DFT results

We ran HSE06 on r²SCAN geometries on an O atom (bonded to 3 Ga at 1.81 to 2.04 Å) in amorphous-phase Ga2O3 (pristine, quenched model 2) (remark: such values missed their lab check; a learned potential made the glass) and found that its C_Q(¹⁷O) is 5.18 MHz.

When the reaction Al(acac)I2* → AlI2* + acac* on Al-terminated θ-CuAl2(001) (acac: acetylacetonate) is calculated with rev-vdW-DF2 (remark: this method puts whole depositions too far uphill; an adsorbate has partly split; the surface itself rearranges), the energy change of the surface reaction, each species adsorbed on its own is 0.12 eV.

When Sn(C2H8N2)(H2O)2²⁺ (aq) (distorted seesaw, singlet, ligand bound by 2 amine N; ligand, in any protonation state: ethylenediamine) is calculated with ωB97M-V/SMD//B3LYP-D4 with no outer waters, the E(HOMO) is -9.846 eV, the E_LUMO (possibly a diffuse state) is 0.435 eV, the continuum solvation energy is -870.3 kJ/mol and the μ about the COM is 3.88 D.

When an isolated pair of neutral Si and Ar atoms (lowest electronic state found, classical scattering by the repulsive part of the potential, by centre-of-mass energy) is calculated with scalar-relativistic r²SCAN (remark: not checked against measurements), the elastic momentum-transfer cross section Qm at 100 eV is 3.35 Å², the elastic momentum-transfer cross section Qm at 300 eV is 1.77 Å², the elastic momentum-transfer cross section Qm at 1000 eV is 0.766 Å² and the elastic momentum-transfer cross section Qm at 3000 eV is 0.323 Å².

We ran HSE06 on r²SCAN geometries on an H atom (neighbours Zn at 1.71 Å (which has 3 O), In at 1.91 Å (4 O); nearest O at 2.50 and 2.57 Å) at an O vacancy holding one H (charge 0; as H on metal; the missing O was bonded to 3 In and 1 Zn; nearest metals In at 2.1 Å, Zn at 2.3 Å, In at 2.5 Å, In at 2.8 Å and Ga at 3.0 Å) in amorphous InGaZnO4 (remark: a learned potential made the glass; this form is never the stable one in HSE06) and found that its s contribution to the local spin moment in the PAW sphere is 0.001 electrons.

When a 4-atom Ir cluster on monolayer MoTe2 (lowest form found, unreacted with the surface) is calculated with r²SCAN+rVV10 (remark: this method missed its lab check; rests on an intact structure that is metastable against reacting with the surface), the energy per atom to break the cluster up completely into isolated adatoms on the surface is 1.17 eV, the energy cost of splitting off one atom as an isolated adatom is 2.14 eV, the per-atom energy with the bulk metal as zero is 2.97 eV, the average energy per atom needed to remove all atoms of the cluster from the surface to vacuum as free atoms is 4.61 eV and the ΔE of fission into supported clusters of size 2 and 2 is 3.91 eV.

We ran LAK on r²SCAN geometries on an O atom (of a hydroxyl; neighbours Zn at 1.99 Å (which has 5 O), Zn at 2.00 Å (5 O), Ga at 2.21 Å (5 O); H at 0.989 Å; 0.99 Å from the defect) at interstitial H (charge -1; as a hydroxyl; nearest metals Zn at 2.4 Å, Zn at 2.4 Å, Zn at 2.6 Å, Ga at 2.7 Å and Ga at 2.8 Å) in amorphous oxide with a metal composition of In:Ga:Zn = 1:3:6 (remark: such values missed their lab check; a learned potential made the glass; metals trap two of the electrons, and in HSE06 such forms are almost never as stable as charge +1; includes a lasting rearrangement of the glass; the sign means little, as η is near 1) and found that its C_Q(¹⁷O) is -4.45 MHz and its asymmetry parameter η of the electric field gradient tensor is 0.82.

When an orthorhombic PtSi(102) slab (#62) (outer planes as cut: Si/Si/Pt/Si at depths of 0.0/0.1/0.3/0.4 Å, axes: 5.7 × 3.6 × 6.0 Å) is calculated with RPBE//rev-vdW-DF2 (remark: not checked against measurements), the surface energy σ (at mid-range chemical potentials) is 1.55 J/m².

We ran PBE0-D3(BJ)//ωB97X-D3(BJ) on the process SiFBr(g) + e⁻ → SiBr(g) + F⁺(g) + 2e⁻ (remark: not checked against measurements) and found that its minimum energy thermochemically required for the reaction at 0 K is 23.48 eV.

We ran transition-state theory on PBEsol with r²SCAN+rVV10's prefactor on Cu adatom at a close-packed Mo(110) step (remark: the same calculation in r2SCAN+rVV10 missed its lab check on barriers) and found that its per-path rate constant for interlayer hopping down the step at 25 °C is 400 s⁻¹, its per-path rate constant for interlayer hopping down the step at 100 °C is 33000 s⁻¹, its per-path rate constant for interlayer hopping down the step at 250 °C is 5e+06 s⁻¹ and its per-path rate constant for interlayer hopping down the step at 400 °C is 8e+07 s⁻¹.

When the reaction O-H* + Ru(EtCp)(dmpd) → O-Ru(EtCp)* + Hdmpd (Ru(EtCp)(dmpd) = (2,4-dimethylpentadienyl)(ethylcyclopentadienyl)ruthenium) on Cu2O(100) with 5.6 bridging OH per nm² (a model of copper's native oxide) (1.43 nm² cell, gas at 10 Pa) is calculated with transition-state theory on r²SCAN+rVV10 (remark: this method missed its lab check on sticking probabilities; the saddle may be that of another motion), the log10(k_rev/s⁻¹) at 250 °C is 7.7 and the log10 of the probability of reaction per gas-surface collision at 250 °C is -6.4.

When a Zn atom (bonded to 4 O; 3.30 Å from the defect) at interstitial H (charge -1; as a hydroxyl; nearest metals Zn at 2.5 Å, Zn at 2.5 Å, In at 2.5 Å, Zn at 2.6 Å and Zn at 2.8 Å) in In-Zn-O in the amorphous phase (In:Zn at. ratio 1:2) is calculated with HSE06 on r²SCAN geometries (remark: such values missed their lab check; a learned potential made the glass; metals trap two of the electrons, and in HSE06 such forms are almost never as stable as charge +1), the ⁶⁷Zn quadrupolar coupling constant C_Q is -7.8 MHz.

We ran DFT (r2SCAN) on ZB Al0.67Sc0.33N containing 4.17% lanthanum (cation basis) (relaxed lattice parameters and positions (zero stress), one Al30Sc16La2N48 SQS, no configurational averaging) (remark: not checked against measurements) and found that its energy relative to the wurtzite phase is 119.8 meV per formula unit.

When B in place of one Cu atom 3.7 Å below the Cu(110) surface is calculated with RPBE on rescaled rev-vdW-DF2 geometries (remark: the same calculation in rev-vdW-DF2 missed its lab check on pure metals; a whole plane shifted sideways, so it may depend on the slab's size), the substitutional incorporation energy (B source: gaseous BH3 minus 3/2 H2, Cu sink: crystalline Cu) is 0.99 eV.

When a surface Al atom (bonded to 3 O and H; 0.3 Å above the adsorbate-free surface's top heavy atom; one of 2 alike) beside reacted SiH4 (split into SiH3 (on Al and O) and H (on Al)) on bare (0001) surface of α-Al2O3 (areal coverage of 0.73 per square nanometer) is calculated with r²SCAN on r²SCAN+rVV10 geometries (remark: other products may be lower), the ground-state Bader charge of Al is 2.45 e and the final-state Bader charge of Al, including the core-hole charge is 2.82 e.

When decomposition of adsorbed CHCC(O)CHC to adsorbed CCHCO and adsorbed CHC on the Ir(211) surface is calculated with rev-vdW-DF2, the TS bond distance of the cleaving C–C bond is 1.98 Å, the TS imaginary mode frequency with a frozen slab (absolute value) is 475 cm-1, the net Bader charge of the adsorbate at the transition state is -0.83 e and the ZPVE correction to the forward barrier height is -0.09 eV.